Crystal; System; Method; Remark; Result
amorphous HfO₂ with 6.7 OH/nm²; "tetrakis(dimethylamido)hafnium adsorbed on a full inhibitor layer of benzoic acid (bound by PhCOOH + OH* → C7H5O2* + H2O; 5.0 per nm²), less one molecule per cell,, at a gas pressure of 10 Pa, in a 1.19 nm² simulation cell"; transition-state theory on HSE06-D3(BJ)//r²SCAN+rVV10; "not checked against measurements; one patch of a glass that a learned potential made; with estimated vibrations"; log10 of the equilibrium fractional coverage of the molecular (non-dissociated) precursor state at 250 °C, ignoring its reactions -8.4
bare TiN(100) slab; "reaction Mo(CO)6 → Mo(CO)5* + CO* at a full inhibitor layer of acetylacetone (enol) (bound by Hacac → C5H7O2* + ½ H2; 3.4 per nm²), at a gas pressure of 10 Pa, in a 1.78 nm² simulation cell"; transition-state theory on rev-vdW-DF2//r²SCAN+rVV10; "not checked against measurements; its electronic state is in doubt; the product can fall back, so it assumes a further step that takes 1 s; with estimated vibrations"; "base-10 logarithm of the per-site net rate in s⁻¹ at 150 °C, assuming no competing reactions -30.2; base-10 logarithm of the per-site net rate in s⁻¹ at 250 °C, assuming no competing reactions -27.5; base-10 logarithm of the per-site net rate in s⁻¹ at 350 °C, assuming no competing reactions -25.6"
amorphous SiO₂ with 4.1 OH/nm²; "reaction [C4H12NSi]* + RuCpEt(CO)2 → [C4H12NSi]Ru(C5H5)Et(CO)* + CO (RuCpEt(CO)2 = dicarbonyl(cyclopentadienyl)(ethyl)ruthenium) at a full inhibitor layer of bis(dimethylamino)dimethylsilane (bound by SiMe2(NMe2)2 + H* → SiC4H12N* + C2H7N; 2.1 per nm²), at a gas pressure of 10 Pa, in a 1.45 nm² simulation cell"; transition-state theory on rev-vdW-DF2//r²SCAN+rVV10; "not checked against measurements; from a constrained structure, not a true saddle; one patch of a glass that a learned potential made; the slab has a lower form; with estimated vibrations"; "base-10 logarithm of the per-site net rate in s⁻¹ at 150 °C, assuming no competing reactions -23.3; base-10 logarithm of the per-site net rate in s⁻¹ at 250 °C, assuming no competing reactions -19.1; base-10 logarithm of the per-site net rate in s⁻¹ at 350 °C, assuming no competing reactions -16.2"